First-principles data

LAK on r2SCAN geometries run on amorphous ternary oxide containing gallium and zinc in a mole ratio of 5 to 1, 12 Zn atoms, pristine, quenched model 7 (remark: such values missed their lab check; a learned potential made the glass) finished: average magnitude of the ⁶⁷Zn quadrupole coupling constant C_Q over all Zn atoms = 23.2 MHz, mean zinc-67 quadrupolar coupling magnitude C_Q for the 8 atoms with 4 oxygen nearest neighbours = 21.8 MHz, mean zinc-67 quadrupolar coupling magnitude C_Q for the 4 atoms with 5 oxygen nearest neighbours = 26.1 MHz
HSE06 on r2SCAN geometries run on amorphous In-Ga-Zn oxide (In:Ga:Zn = 3:2:1), defect-free (remark: such values missed their lab check; a learned potential made the glass) finished: highest average absolute ⁶⁷Zn quadrupole coupling constant C_Q of 8 quenched models = 22.2 MHz, 1σ scatter of the mean absolute C_Q = e²qQ/h of ⁶⁷Zn over 8 quenched samples = 0.6 MHz, mean size of the quadrupole coupling C_Q of ⁷¹Ga, mean over 8 quenched samples = 16.8 MHz, gallium-71 mean absolute C_Q (min of 8 quenched samples) = 15.0 MHz, average magnitude of the ⁷¹Ga quadrupole coupling constant C_Q, maximum of 8 quenched samples = 18.5 MHz, 1σ scatter of the mean quadrupole coupling constant magnitude C_Q of ⁷¹Ga over 8 quenched samples = 1.2 MHz
r2SCAN with semicore states run on amorphous In-Ga-Zn-O (In:Ga:Zn = 2:1:3), 36 Zn atoms, pristine, quenched model 3 (remark: such values missed their lab check; a learned potential made the glass) finished: average magnitude of the ⁶⁷Zn quadrupole coupling constant C_Q over all Zn atoms = 23.5 MHz, mean zinc-67 quadrupolar coupling magnitude C_Q for the 31 atoms with 4 oxygen nearest neighbours = 22.2 MHz
LAK on r2SCAN geometries run on amorphous ternary oxide containing gallium and zinc in a mole ratio of 1 to 2, 48 Zn atoms, pristine, quenched model 6 (remark: such values missed their lab check; a learned potential made the glass) finished: average magnitude of the ⁶⁷Zn quadrupole coupling constant C_Q over all Zn atoms = 22.4 MHz, mean zinc-67 quadrupolar coupling magnitude C_Q for the 42 atoms with 4 oxygen nearest neighbours = 21.6 MHz, mean zinc-67 quadrupolar coupling magnitude C_Q for the 4 atoms with 5 oxygen nearest neighbours = 18.2 MHz